| Formula | Space group | Theory | Volume [Å³ per atom] |
|---|---|---|---|
| TaWMo2 | F-43m | DFT (PBE) | 16.4 |
| NaNSiO | R3m, No. 160 | MACE-MPA-0 (machine-learned potential) | 17.6 |